Simulation summary

rVV10 run on Ga4Te2SeS (R3m) finished: lowest optical phonon frequency at Γ (imaginary shown as negative) = 19.99 1/cm
DFT-PBEsol run on MoRu (Pmma, No. 51) finished: lowest optical phonon frequency at Γ (imaginary shown as negative) = 79.21 1/cm
DFT-PBEsol run on Na3TeF (Pm-3m), -0.8% biaxial strain in the (001) plane finished: lowest optical phonon frequency at Γ (imaginary shown as negative) = 109.2 1/cm
DFT (LDA) run on CsRbSc2Se4 (P-6m2, No. 187) finished: lowest optical phonon frequency at Γ (imaginary shown as negative) = 45.34 1/cm
hybrid DFT (HSE06) run on BaBrClH (Pm, No. 6), at a pressure of 2 GPa finished: lowest optical phonon frequency at Γ (imaginary shown as negative) = 49.01 1/cm
PET-OMAD-S (machine-learned potential) run on O4ScTa (I-4m2, No. 119), uniaxial strain ε = -1.5% along [001] finished: lowest optical phonon frequency at Γ (imaginary shown as negative) = 104.4 1/cm, orientation-averaged phonon thermal conductivity at 300 K = 13.04 W/(m·K), κL perpendicular to c at 300 K = 17.34 W/(m·K), κL along the c axis at 300 K = 4.437 W/(m·K), average κL at 300 K (isotopically pure) = 13.04 W/(m·K)
PET-OMat-S (machine-learned potential) run on CdO (Fm-3m, No. 225), uniaxial strain ε = -1.6% along [001] finished: lowest optical phonon frequency at Γ (imaginary shown as negative) = 214.8 1/cm
DFT-PBEsol run on CaN6 (Fddd, No. 70) finished: lowest optical phonon frequency at Γ (imaginary shown as negative) = 64.65 1/cm, orientation-averaged phonon thermal conductivity at 300 K = 2.163 W/(m·K), average κL at 300 K (isotopically pure) = 2.163 W/(m·K)
DFT (r2SCAN) run on Sn7Se2Te5 (C2/m), +1.5% shear strain between [100] and [010] (remark: doubtful: differences from other cells or methods may come from unequal k-meshes, smearings or other settings) finished: lowest optical phonon frequency at Γ (imaginary shown as negative) = -57.76 1/cm
r2SCAN+D3(BJ) run on B2O9S2 (C2, No. 5) finished: lowest optical phonon frequency at Γ (imaginary shown as negative) = 98.87 1/cm
DFT (r2SCAN) run on CdSSeZn (P-4m2, No. 115) finished: lowest optical phonon frequency at Γ (imaginary shown as negative) = 42.74 1/cm, ε∞ (isotropic average) = 6.010, isotropically averaged refractive index n(λ → ∞) = 2.452
DFT-PBEsol run on Al3In2P2Sb3 (R3m, No. 160), lattice fixed to that of In2Al3As2Sb3 finished: lowest optical phonon frequency at Γ (imaginary shown as negative) = 32.49 1/cm